formula & case & method & remark & IR intensity per cell with the field normal to the surface [km/mol] \\
\hline
hydroxylated α-cristobalite SiO2(101) (single silanols, 4.9 OH/nm²) & band of the Si-O stretch of OH bonded to Hf and Si (mixed with the torsion of OH bonded to Si; 2 modes per cell) at the reacting site before the step Hf-O-H* + Ti(OMe)4 → Hf-O-Ti(OMe)3* + MeOH (earlier: HfCl4 binds at O-H and loses Cl as HCl, then H2O replaces the grafted group's Cl with OH, releasing HCl (three times)), 1.6 nm² cell & r²SCAN+rVV10 & not checked against measurements & 44 \\